DFT results

Calculations on Cu2CdCl4 in P-42m (on the lattice of Cu2ZnCl4) with r2SCAN meta-GGA yield a frequency of the lowest Γ-point optical mode (negative values denote imaginary frequencies) of 26.84 cm^-1. With DFT (PBEsol), we obtain for NaLa2AgTe4 in P2/m, no. 10 a theoretical smallest valence-to-conduction band gap at the same k-point of 1.226 eV. Calculations on Ga4AlP5 in Imm2, no. 44 with r2SCAN meta-GGA (remark: doubtful) yield an effective mass of electrons of 0.34 m_0. Calculations on ZrNbSe4 in P2/m with vdW-DF3-opt2 yield an E_f of -1.08 eV/atom. Calculations on La2Co2O3S2 in I4/mmm with PET-OMat-S (machine-learned potential) (remark: not the ground state; without LO-TO splitting) yield a highest Γ-point phonon frequency of 454 cm^-1. Calculations on NbMo4Pt2Al in P-4m2 with r2SCAN meta-GGA yield an atomic volume of 15.7 Å^3/atom. Calculations on Ba4ZnCdAs4 in Cm, no. 8 with PET-OMat-S (machine-learned potential) (remark: doubtful: this method may have relaxed the cell to another structure than the given one) yield an incompressibility of 30 GPa. With DFT (PBEsol), we obtain for CuHg2GaTe4 in I-4, no. 82 a frequency of the lowest Γ-point optical mode (negative values denote imaginary frequencies) of 28.40 cm^-1 and a κL perpendicular to c at room temperature of 2.035 W/m-K.